an adlayer of atomic Cl on Si-terminated hexagonal MoSi2(10-11), 1.07 nm² cell
functional: rev-vdW-DF2
remark: the surface itself rearranges; may be far too high, as forms that rebuild the surface were set aside
work function for an areal density of 11.2 adsorbates per nm²: 5.59 eV
Δq_Bader per adsorbate (mean, negative for electron gain) at 11.2 nm⁻²: -0.68 e
work function for an areal density of 12.2 adsorbates per nm²: 5.61 eV
Δq_Bader per adsorbate (mean, negative for electron gain) at 12.2 nm⁻²: -0.69 e
work function for an areal density of 14.1 adsorbates per nm²: 5.70 eV
Δq_Bader per adsorbate (mean, negative for electron gain) at 14.1 nm⁻²: -0.68 e

an adlayer of CH3 on Si-terminated HfSi(210) (axes b < c < a), 1.07 nm² cell
functional: rev-vdW-DF2
work function for an areal density of 5.6 adsorbates per nm²: 4.12 eV
Δq_Bader per adsorbate (mean, negative for electron gain) at 5.6 nm⁻²: -0.61 e
work function for an areal density of 7.5 adsorbates per nm²: 3.50 eV
Δq_Bader per adsorbate (mean, negative for electron gain) at 7.5 nm⁻²: -0.62 e
work function for an areal density of 9.4 adsorbates per nm²: 4.40 eV
Δq_Bader per adsorbate (mean, negative for electron gain) at 9.4 nm⁻²: -0.56 e

IrAl (space group Pm-3m), free-standing 1.56 nm diameter [111] nanowire, 74 atoms per repeat, as Al37Ir37
functional: RPBE on rescaled r²SCAN geometries
remark: this method missed its lab check on elements' work functions
work function Φ: 4.85 eV

Mo (110), bare, inhibitor layer of hexafluoroacetylacetone (enol) (bound by Hhfac → C5HO2F6* + ½ H2), supercell area 1.54 nm², surface density 0.7 molecules per nm²
functional: r²SCAN+rVV10
Φ: 4.93 eV

adsorbed layer of N(CH3)2 on Al-terminated RuAl(100), A = 1.07 nm²
functional: rev-vdW-DF2
remark: a forced packing, past saturation; the program warned about an electronic state
work function for an areal density of 7.4 adsorbates per nm²: 3.69 eV
Δq_Bader per adsorbate (mean, negative for electron gain) at 7.4 nm⁻²: -0.82 e

tungsten (space group Im-3m, #229), unsupported (110) film with a thickness of 0.45 nm, made, number of atomic layers N = 2
functional: RPBE on rescaled r²SCAN geometries
remark: this method missed its lab check on elements' work functions
work function Φ: 4.43 eV

atomic I adlayer on Si-terminated NiSi2(111), A = 1.15 nm²
functional: rev-vdW-DF2
work function for an areal density of 6.1 adsorbates per nm²: 5.10 eV
Δq_Bader per adsorbate (mean, negative for electron gain) at 6.1 nm⁻²: -0.38 e
work function for an areal density of 6.9 adsorbates per nm²: 4.98 eV
Δq_Bader per adsorbate (mean, negative for electron gain) at 6.9 nm⁻²: -0.39 e
work function for an areal density of 7.8 adsorbates per nm²: 4.91 eV
Δq_Bader per adsorbate (mean, negative for electron gain) at 7.8 nm⁻²: -0.38 e

cobalt aluminide (space group Pm-3m, #221), unsupported (110) film with a thickness of 1 nm, made, number of atomic layers N = 5
functional: PBEsol
remark: this method missed its lab check on elements' work functions
work function Φ: 4.95 eV

layer of adsorbed NH2 on Si-terminated C49 TiSi2(021) (lattice parameters a < c < b), A = 1.36 nm²
functional: rev-vdW-DF2
work function for an areal density of 0.7 adsorbates per nm²: 4.58 eV
Δq_Bader per adsorbate (mean, negative for electron gain) at 0.7 nm⁻²: -0.71 e
work function for an areal density of 3.7 adsorbates per nm²: 3.17 eV
Δq_Bader per adsorbate (mean, negative for electron gain) at 3.7 nm⁻²: -0.75 e
work function for an areal density of 5.2 adsorbates per nm²: 3.14 eV
Δq_Bader per adsorbate (mean, negative for electron gain) at 5.2 nm⁻²: -0.75 e

CoSi (space group P213), free-standing 0.59 nm diameter [111] nanowire, 20 atoms per repeat, as Co10Si10
functional: r2SCAN
remark: this method missed its lab check on elements' work functions; magnetic here, unlike the bulk, perhaps spuriously
work function Φ: 4.52 eV

adlayer of TaCp on Si-terminated TaSi2(10-12), A = 1.53 nm²
functional: rev-vdW-DF2
work function for an areal density of 0.7 adsorbates per nm²: 4.32 eV
Δq_Bader per adsorbate (mean, negative for electron gain) at 0.7 nm⁻²: 0.73 e
work function for an areal density of 1.3 adsorbates per nm²: 4.01 eV
Δq_Bader per adsorbate (mean, negative for electron gain) at 1.3 nm⁻²: 0.67 e

surface-bound SiH on the (211) facet of iridium, A = 1.09 nm²
functional: rev-vdW-DF2
remark: lies above a mixture of thinner and denser layers in rev-vdW-DF2
work function for an areal density of 12.8 adsorbates per nm²: 4.21 eV
Δq_Bader per adsorbate (mean, negative for electron gain) at 12.8 nm⁻²: 0.86 e